Computed values

Q: What does r2SCAN+rVV10 with HSE06 band edges give for a film of P-3m1 BaMg$_{2}$As$_{2}$(0001) on Pnma LaInO$_{3}$(110)?
A: The valence offset (film less substrate) is 2.27 eV and the conduction offset (film less substrate) is -0.508 eV.

Q: What does r2SCAN+rVV10 with HSE06 band edges give for a film of P6$_{3}$/mmc MoS$_{2}$(0001) on P4/nmm CaHCl(001)?
A: The valence offset (film less substrate) is 1.44 eV and the conduction offset (film less substrate) is -2.04 eV.

Task: estimate the r2SCAN+rVV10 with HSE06 band edges result for a film of P6$_{3}$/mmc SrAgP(0001) on I4/mmm Sr$_{4}$As$_{2}$O(101).
Answer: valence offset (film less substrate) 1.13 eV and conduction offset (film less substrate) 0.321 eV

Task: estimate the r2SCAN+rVV10 with HSE06 band edges result for a film of Pm-3m LaAlO$_{3}$(110) on Cmc2$_{1}$ Si$_{2}$N$_{2}$O(110).
Answer: valence offset (film less substrate) -0.758 eV and conduction offset (film less substrate) -2.54 eV

Q: What does r2SCAN+rVV10 with HSE06 band edges give for Pnma BaCO3(101) on P63mc ZnO(11-20), fit 2?
A: The valence offset (film less substrate) is -0.452 eV and the conduction offset (film less substrate) is 3.29 eV.

Task: estimate the r2SCAN+rVV10 with HSE06 band edges result for Pbam PbZrO3(011) on Fdd2 Sr3P4(010).
Answer: valence offset (film less substrate) -2.28 eV and conduction offset (film less substrate) -0.244 eV

Q: What does r2SCAN+rVV10 with HSE06 band edges give for a film of P4$_{2}$/mnm GeO$_{2}$(100) on P4$_{2}$/mnm MnO$_{2}$(100)?
A: The valence offset (film less substrate) is -0.257 eV and the conduction offset (film less substrate) is 1.72 eV.

Q: What does r2SCAN+rVV10 with HSE06 band edges give for I4/mmm KAgO(110) on I41/amd TiO2(101)?
A: The valence offset (film less substrate) is 0.0606 eV and the conduction offset (film less substrate) is -0.572 eV.